First-principles data

Q: What does PBEsol (partly with r²SCAN force constants) + T-matrix and Boltzmann transport give for an In_Ga center in gallium antimonide (neutral point defects, number density 1·10²⁰ cm⁻³) (remark: the same calculation in r2SCAN missed its lab check; the host's gap nearly or wholly closes in this functional)?
A: The k_L (T = 300 K, boundary scattering length 20 nm) is 3.65 W m⁻¹ K⁻¹, the k_L (T = 300 K, boundary scattering length 100 nm) is 7.42 W m⁻¹ K⁻¹ and the k_L (T = 300 K, boundary scattering length 1000 nm) is 13.9 W m⁻¹ K⁻¹.

Task: estimate the r²SCAN + T-matrix and Boltzmann transport result for a Hf_Si center in β-silicon nitride [P63/m] (charge state 0, defect concentration 1×10²⁰ cm⁻³, orientational average) (remark: this method missed its lab check; this method makes the pure crystal's conductivity far too high).
Answer: k_L (T = 300 K, boundary scattering length 20 nm) 16.8 W m⁻¹ K⁻¹, k_L (T = 300 K, boundary scattering length 100 nm) 28.6 W m⁻¹ K⁻¹ and k_L (T = 300 K, boundary scattering length 1000 nm) 38.9 W m⁻¹ K⁻¹

Q: What does HSE06 (partly with r²SCAN force constants) + T-matrix and Boltzmann transport give for a F_O center in magnesium oxide (defect charge +1, concentration 1e20 cm⁻³, carrier-phonon scattering not included) (remark: the same calculation in r2SCAN missed its lab check on dopants that give free carriers; the defect's scattering is probably a little low)?
A: The k_L (T = 300 K, boundary scattering length 20 nm) is 18.3 W m⁻¹ K⁻¹, the k_L (T = 300 K, boundary scattering length 100 nm) is 29.9 W m⁻¹ K⁻¹ and the k_L (T = 300 K, boundary scattering length 1000 nm) is 41.0 W m⁻¹ K⁻¹.

Task: estimate the PBEsol (partly with r²SCAN force constants) + T-matrix and Boltzmann transport result for an Y_Ga center in gallium arsenide (neutral point defects, number density 1·10²⁰ cm⁻³) (remark: the same calculation in r2SCAN missed its lab check; from a small supercell, whose images affect the defect strongly).
Answer: k_L (T = 300 K, boundary scattering length 20 nm) 4.77 W m⁻¹ K⁻¹, k_L (T = 300 K, boundary scattering length 100 nm) 8.43 W m⁻¹ K⁻¹ and k_L (T = 300 K, boundary scattering length 1000 nm) 12.7 W m⁻¹ K⁻¹

Q: What does PBEsol (partly with r²SCAN force constants) + T-matrix and Boltzmann transport give for a Na_i center in α-alumina (+1 charge state, 1 × 10²⁰ defects per cm³, excluding scattering by free carriers, isotropic average) (remark: the same calculation in r2SCAN missed its lab check on dopants that give free carriers; the defect's scattering is probably a little low)?
A: The k_L (T = 300 K, boundary scattering length 20 nm) is 10.9 W m⁻¹ K⁻¹, the k_L (T = 300 K, boundary scattering length 100 nm) is 17.8 W m⁻¹ K⁻¹ and the k_L (T = 300 K, boundary scattering length 1000 nm) is 26.5 W m⁻¹ K⁻¹.

Q: What does HSE06 (partly with r²SCAN force constants) + T-matrix and Boltzmann transport give for a F_N center in boron nitride [F-43m] (defect charge +2, carrier-phonon scattering not included) (remark: the same calculation in r2SCAN missed its lab check on dopants that give free carriers; the defect's scattering is probably a little low)?
A: The κ_lat(300 K) at a defect concentration of 1×10¹⁷ cm⁻³ is 903 W m⁻¹ K⁻¹, the lattice thermal conductivity (LTC) with 1 × 10^18 defects/cm^3 at T = 300 K is 886 W m⁻¹ K⁻¹, the phononic thermal conductivity at 300 K with 1 × 10¹⁹ defects per cubic centimetre is 788 W m⁻¹ K⁻¹, the κ_L at 300 K with 1 × 10²⁰ defects/cm³ is 459 W m⁻¹ K⁻¹ and the lattice part of the thermal conductivity at 300 K with 1 × 10²¹ defects per cm³ is 153 W m⁻¹ K⁻¹.

Q: What does r²SCAN + T-matrix and Boltzmann transport give for a Ru_Ga center in gallium nitride (+1 charge state, 1 × 10²⁰ defects per cm³, excluding scattering by free carriers, isotropic average) (remark: this method missed its lab check on dopants that give free carriers; the defect's scattering is probably a little low)?
A: The k_L (T = 300 K, boundary scattering length 20 nm) is 17.2 W m⁻¹ K⁻¹, the k_L (T = 300 K, boundary scattering length 100 nm) is 39.3 W m⁻¹ K⁻¹ and the k_L (T = 300 K, boundary scattering length 1000 nm) is 78.9 W m⁻¹ K⁻¹.

Task: estimate the PBEsol (partly with r²SCAN force constants) + T-matrix and Boltzmann transport result for a Zr_In center in indium arsenide (defect charge +1, concentration 1e20 cm⁻³, carrier-phonon scattering not included) (remark: the same calculation in r2SCAN missed its lab check on dopants that give free carriers; the defect's scattering is probably a little low; the host's gap nearly or wholly closes in this functional).
Answer: k_L (T = 300 K, boundary scattering length 20 nm) 2.54 W m⁻¹ K⁻¹, k_L (T = 300 K, boundary scattering length 100 nm) 4.71 W m⁻¹ K⁻¹ and k_L (T = 300 K, boundary scattering length 1000 nm) 8.12 W m⁻¹ K⁻¹